First-principles data

Q: What does r2SCAN+SOC give for Hf₅Sn₃ (space group P6₃/mcm, hexagonal) (r2SCAN structure)?
A: The ρ₀λ product along a (constant mean free path approximation) is 37.8 ×10⁻¹⁶ Ω m², the (ρ₀λ)_c, constant mean free path is 18.3 ×10⁻¹⁶ Ω m² and the ratio λ/⟨σ⟩ of mean free path to direction-averaged conductivity (constant λ) is 27.9 ×10⁻¹⁶ Ω m².

Task: estimate the r2SCAN+rVV10 result for the etch step *ZnF + HF(g) → *ZnF-F + H (on 1 O) (HF splitting its H-F bond) on fluorinated wurtzite ZnO(0001), with 5.6 bridging F per nm² (at a site with one O that starts bonded to Zn at 1.93, Zn at 1.93, Zn at 1.93 and Zn at 1.98 Å, 1.08 nm² cell) (remark: the polar slab has an unscreened field).
Answer: ZPE(TS) − ZPE(adsorbed reactant) -0.06 eV, ZPE correction to ETS (referenced to the separated reactants) -0.01 eV, zero-point energy correction to the adsorption energy prior to reaction 0.05 eV and ΔZPE of reaction, from isolated reactants to product 0.09 eV

Task: estimate the transition-state theory on rev-vdW-DF2//r2SCAN+rVV10 result for TiCl4 adsorbed on a full inhibitor layer of acetylacetone (enol) (bound by Hacac + NH2* → C5H7O2* + NH3; 3.4 per nm²) on amorphous Si3N4 with 4.3 NH2 and 4.3 NH per nm² (1.16 nm² cell, gas at 10 Pa) (remark: not checked against measurements; one patch of a glass that a learned potential made; the slab has a lower form; with estimated vibrations).
Answer: log10(θ) at adsorption-desorption equilibrium for the intact molecule, 250 °C, reactions ignored -5.1

Task: estimate the r²SCAN result for Al on Ga's site with added F near the interface of amorphous SiO2 on amorphous InGaZnO4 (model 2) (2.3 Å into the amorphous InGaZnO4 from interface 1) (remark: one site in one model; the glass itself may hold the carrier; the passivant doesn't stay bonded at the defect; includes a wider rearrangement of the stack; its depth differs with its charge; the same calculation in HSE06 missed its lab check).
Answer: E(+1/-1) − EV, with EV of amorphous InGaZnO₄ 0.08 eV

Task: estimate the GGA-PBEsol result for Cl on O's site in a stack of orthorhombic Hf0.5Zr0.5O2 between TiN(111) electrodes (1.6 Å from the electrode's outer plane at interface 1, at a site bonded to 3 Ti + 1 Zr, 6.3×10¹³ per cm²) (remark: one site in one model; the defect moves or rebonds away from this site; not checked against measurements).
Answer: formation energy with EF at the electrode Fermi level, relative to Cl₂ and O₂ molecules 3.26 eV

Q: What does harmonic transition-state theory on r2SCAN+rVV10//rev-vdW-DF2 give for the reaction CH3C(C)CH3* → CH3C(C)CH2* + H* on Si-terminated Mo5Si3(110) (remark: the same calculation in rev-vdW-DF2 missed its lab check on barriers)?
A: The log10 of the forward rate coefficient in s⁻¹ at 200 °C is 2.3, the log10 of the forward rate coefficient in s⁻¹ at 300 °C is 4.3, the log10 of the forward rate coefficient in s⁻¹ at 400 °C is 5.6 and the log₁₀(k_−1/s⁻¹), reverse step, per site with θ = 1 for each reacting adsorbate, T = 300 °C is 3.6.

Q: What does r2SCAN with a full core hole give for an O atom (neighbours Ga at 1.88 Å (which has 4 O), Zn at 2.04 Å (4 O), In at 2.11 Å (5 O), Zn at 2.37 Å (4 O); 2.05 Å from the defect) at an O vacancy (charge +2; the missing O was bonded to 2 In and 2 Zn; nearest metals Zn at 2.1 Å, In at 2.3 Å, In at 2.4 Å, Zn at 2.6 Å and Ga at 3.2 Å) in amorphous InGaZnO4 (1 eV broadening, energy scale calibrated to ZnO's measured peak) (remark: such values missed their lab check; a learned potential made the glass)?
A: The O K-edge XANES onset energy at σ = 0.25 Mb is 531.97 eV, the absorption-weighted mean photon energy ⟨E⟩ at the O K edge from 528 to 548 eV is 538.35 eV, the O K-edge NEXAFS peak position (1st of 2) is 534.0 eV and the energy of the 2nd of 2 peaks in the O K-edge XANES is 538.1 eV.

Q: What does r²SCAN give for a free-standing 0.76 nm diameter [110] nanowire of Al (space group Fm-3m, cubic) (8 atoms per repeat, 300 K, current along the wire) (remark: not checked against measurements; another spin state competes)?
A: The ballistic quantum conductance at ΔEF = -0.2 eV is 9.91 G₀, the ballistic quantum conductance at ΔEF = -0.1 eV is 9.44 G₀, the ballistic quantum conductance at ΔEF = +0.1 eV is 10.5 G₀ and the ballistic quantum conductance at ΔEF = +0.2 eV is 9.88 G₀.